First-principles data

Task: estimate the r2SCAN meta-GGA result for IrPtGa4 [I41/amd].
Answer: reflection dip wavelength λ_dip 430 nm and reflectivity at the dip 39 %

Task: estimate the r2SCAN meta-GGA result for hexagonal Al6Ni4La [P-6m2, No. 187].
Answer: reflection dip wavelength λ_dip 440 nm and reflectivity at the dip 46 %

Task: estimate the r2SCAN meta-GGA result for orthorhombic IrNiFe2 [Cmmm, No. 65].
Answer: reflection dip wavelength λ_dip 690 nm and reflectivity at the dip 63 %

Task: estimate the r2SCAN meta-GGA result for hexagonal Al3IrHf2 [P63/mmc, No. 194].
Answer: reflection dip wavelength λ_dip 440 nm and reflectivity at the dip 43 %

Q: What does r2SCAN meta-GGA give for tetragonal GaPdLaGe2 [I-4m2, No. 119]?
A: The reflection dip wavelength λ_dip is 670 nm and the reflectivity at the dip is 54 %.

Task: estimate the r2SCAN meta-GGA result for hexagonal Mg6Ba2Si3 [P-62m, No. 189].
Answer: reflection dip wavelength λ_dip 450 nm and reflectivity at the dip 47 %

Q: What does r2SCAN meta-GGA give for orthorhombic IrPbTlO4 [Imma, No. 74]?
A: The reflection dip wavelength λ_dip is 660 nm and the reflectivity at the dip is 14 %.

Q: What does r2SCAN meta-GGA give for ZrAuZn4 [P6/mmm]?
A: The reflection dip wavelength λ_dip is 440 nm and the reflectivity at the dip is 39 %.

Q: What does r2SCAN meta-GGA give for Mg3PdAg [Cmcm]?
A: The reflection dip wavelength λ_dip is 580 nm and the reflectivity at the dip is 63 %.

Q: What does r2SCAN meta-GGA give for tetragonal Ir2NiCr [I4/mmm, No. 139]?
A: The reflection dip wavelength λ_dip is 580 nm and the reflectivity at the dip is 62 %.

Task: estimate the r2SCAN meta-GGA result for Zn5Ga6Al [C2/m].
Answer: reflection dip wavelength λ_dip 690 nm and reflectivity at the dip 75 %

Q: What does r2SCAN meta-GGA give for tetragonal Nb7SrO9 [P4/mmm, No. 123]?
A: The reflection dip wavelength λ_dip is 420 nm and the reflectivity at the dip is 40 %.